Simulation summary

With DFT (r2SCAN), we obtain for CaNi₂Sn in No. 51 a colour CIELAB (L*) of 78, a colour CIELAB (a*) of 4, a colour CIELAB (b*) of 4 and a colour CIELAB (C*) of 6.
With DFT (r2SCAN), we obtain for Sc₆GeSb₂Se₃ in No. 12 a colour CIELAB (L*) of 68, a colour CIELAB (a*) of 0.00, a colour CIELAB (b*) of 1 and a colour CIELAB (C*) of 1.
With DFT (r2SCAN), we obtain for Ca₁₂Rh₅ in No. 87 a colour CIELAB (L*) of 77, a colour CIELAB (a*) of 0.00, a colour CIELAB (b*) of 0.00 and a colour CIELAB (C*) of 0.00.
With DFT (r2SCAN), we obtain for Sc₂ZrIr in No. 63 a colour CIELAB (L*) of 78, a colour CIELAB (a*) of -3, a colour CIELAB (b*) of 6 and a colour CIELAB (C*) of 7.
Calculations on CaYGa in No. 194 with DFT (r2SCAN) yield a colour CIELAB (L*) of 79, a colour CIELAB (a*) of 0.00, a colour CIELAB (b*) of 12 and a colour CIELAB (C*) of 12.
Calculations on LaNiCu₂Ga in No. 44 with DFT (r2SCAN) yield a colour CIELAB (L*) of 83, a colour CIELAB (a*) of 1, a colour CIELAB (b*) of 4 and a colour CIELAB (C*) of 4.
Calculations on hexagonal close-packed Li with DFT (r2SCAN) yield a colour CIELAB (L*) of 97, a colour CIELAB (a*) of 0.00, a colour CIELAB (b*) of 0.00 and a colour CIELAB (C*) of 0.00.
With DFT (r2SCAN), we obtain for Nb2PtAl in P4/mmm a colour CIELAB (L*) of 82, a colour CIELAB (a*) of -2, a colour CIELAB (b*) of 0.00 and a colour CIELAB (C*) of 2.
Calculations on Au₅Sb in No. 12 with DFT (r2SCAN) yield a colour CIELAB (L*) of 87, a colour CIELAB (a*) of -1, a colour CIELAB (b*) of 6 and a colour CIELAB (C*) of 6.
Calculations on Ti₃NiRh₂GaAl₂ in No. 38 with DFT (r2SCAN) yield a colour CIELAB (L*) of 79, a colour CIELAB (a*) of 1, a colour CIELAB (b*) of -1 and a colour CIELAB (C*) of 2.
With r2SCAN+rVV10, we obtain for MgSc₅Se₈ in No. 216 a colour CIELAB (L*) of 56, a colour CIELAB (a*) of 0.00, a colour CIELAB (b*) of -12 and a colour CIELAB (C*) of 12.
Calculations on Ho₂Pd₂Pb in No. 127 with DFT (r2SCAN) yield a colour CIELAB (L*) of 77, a colour CIELAB (a*) of 2, a colour CIELAB (b*) of -1 and a colour CIELAB (C*) of 2.
Calculations on ZnGa8Al6 in P-3 with DFT (r2SCAN) yield a colour CIELAB (L*) of 92, a colour CIELAB (a*) of 1, a colour CIELAB (b*) of 0.00 and a colour CIELAB (C*) of 1.
With DFT (r2SCAN), we obtain for TmCuSn in No. 194 a colour CIELAB (L*) of 77, a colour CIELAB (a*) of 6, a colour CIELAB (b*) of 18 and a colour CIELAB (C*) of 19.
Calculations on Mg14CuGa in P-6m2 with DFT (r2SCAN) yield a colour CIELAB (L*) of 95, a colour CIELAB (a*) of 0.00, a colour CIELAB (b*) of 0.00 and a colour CIELAB (C*) of 0.00.
Calculations on Au₃Sb₂Te₂ in No. 2 with r2SCAN+rVV10 yield a colour CIELAB (L*) of 77, a colour CIELAB (a*) of -1, a colour CIELAB (b*) of 1 and a colour CIELAB (C*) of 2.
With DFT (r2SCAN), we obtain for Pd₃GeSe in No. 26 a colour CIELAB (L*) of 77, a colour CIELAB (a*) of 3, a colour CIELAB (b*) of -2 and a colour CIELAB (C*) of 3.
With DFT (r2SCAN), we obtain for YMg₄Zn₂ in No. 65 a colour CIELAB (L*) of 87, a colour CIELAB (a*) of -1, a colour CIELAB (b*) of -4 and a colour CIELAB (C*) of 4.
Calculations on YPd2Zn4 in P42/mnm with DFT (r2SCAN) yield a colour CIELAB (L*) of 81, a colour CIELAB (a*) of 2, a colour CIELAB (b*) of 6 and a colour CIELAB (C*) of 6.
Calculations on ScMgNiRh in F-43m with DFT (r2SCAN) yield a colour CIELAB (L*) of 77, a colour CIELAB (a*) of 4, a colour CIELAB (b*) of 18 and a colour CIELAB (C*) of 19.
Calculations on La₃Cu₂Si₄ in No. 12 with DFT (r2SCAN) yield a colour CIELAB (L*) of 76, a colour CIELAB (a*) of -1, a colour CIELAB (b*) of 2 and a colour CIELAB (C*) of 2.
Calculations on Rh₃Cu in No. 12 with DFT (r2SCAN) yield a colour CIELAB (L*) of 91, a colour CIELAB (a*) of 0.00, a colour CIELAB (b*) of 4 and a colour CIELAB (C*) of 4.
Calculations on CaCoP in No. 129 with r2SCAN+rVV10 yield a colour CIELAB (L*) of 75, a colour CIELAB (a*) of -4, a colour CIELAB (b*) of 8 and a colour CIELAB (C*) of 9.
With DFT (r2SCAN), we obtain for GdPuMn₂As₂O₂ in No. 99 a colour CIELAB (L*) of 66, a colour CIELAB (a*) of 0.00, a colour CIELAB (b*) of 2 and a colour CIELAB (C*) of 2.